Au$_{3}$Zr(100) surface (Pmmn, No. 59), 7.2 Å film
functional: mBEEF
work function: 4.64 eV

Fe2Ir (C2/m), (100) surface, 8.3 Å film
functional: PBEsol
work function: 4.65 eV

Sb$_{5}$Se$_{5}$S$_{2}$(100) surface (C2/m, No. 12), 19.7 Å film
functional: BEEF-vdW
work function: 4.62 eV

Au$_{2}$Ti(101) surface (I4/mmm, No. 139), 6.3 Å film
functional: PBEsol
work function: 4.99 eV

PtCo(001) surface (P4/nmm, No. 129), 7.2 Å film
functional: MS1
work function: 5.32 eV

Ni$_{2}$CoMoSi$_{5}$(010) surface (Imm2, No. 44), 5.7 Å film
functional: PBEsol
work function: 4.74 eV

Ga$_{6}$YCa$_{2}$, (10-10) thin film, about 13 Å thick ({11-20} on the underlying hexagonal axes), with Sr for the outermost Ca
functional: HSE12s+SOC
work function: 3.74 eV

PtRu$_{5}$(11-20) surface (P-6m2, No. 187), 5.4 Å film
functional: LDA
work function: 4.74 eV

Ni$_{4}$S, (001) thin film, about 10 Å thick, with Cu for the outermost Ni
functional: PBEsol
work function: 4.37 eV

Cu3BiSe4 (Pmn21), (010) surface, 13.7 Å film
functional: r2SCAN
work function: 4.86 eV

Pd4Au3Sn2 (C2/m), (001) surface, 8.4 Å film
functional: r2SCAN
work function: 4.88 eV

Rh4Al (I4/m), (110) surface, 8.4 Å film
functional: PBEsol
work function: 4.90 eV

Ti$_{2}$Ge, (10-10) thin film, about 12 Å thick
functional: r2SCAN
work function: 4.11 eV

NbZr$_{3}$Hf(010) surface (P-1, No. 2), 21.0 Å film
functional: HSE06
work function: 3.75 eV

FeCo2Pt5Ni2 (P4/mmm), (110) surface, 3.8 Å film
functional: r2SCAN
work function: 5.18 eV

Nb$_{4}$HfN$_{5}$(100) surface (I4/m, No. 87), 3.5 Å film
functional: r2SCAN
work function: 3.38 eV

ordered Ga$_{0.4}$Al$_{0.6}$(10-11) surface (R-3m, No. 166), 5.0 Å film
functional: r2SCAN+SOC
work function: 3.98 eV

Sc$_{6}$Se$_{2}$S$_{3}$(010) surface (C2/m, No. 12), 16.4 Å film
functional: HSE06
work function: 3.22 eV

IrMgP(100) surface (Pnma, No. 62), 9.5 Å film
functional: PBEsol
work function: 4.49 eV

NbAuAl (P-6m2), (11-20) surface, 13.1 Å film
functional: MS-B86bl
work function: 4.50 eV

GaCuNiLa(11-20) surface (R3m, No. 160), 10.5 Å film
functional: LDA
work function: 3.76 eV

Ta2Ru (I4/mmm), (001) surface, 14.5 Å film
functional: vdW-DF2
work function: 4.53 eV

CuNi$_{2}$Ti(001) surface (Pmmn, No. 59), 8.7 Å film
functional: LDA
work function: 4.42 eV

Pt$_{2}$SrSi(11-20) surface (P6$_{2}$22, No. 180), 10.3 Å film
functional: MS0
work function: 3.72 eV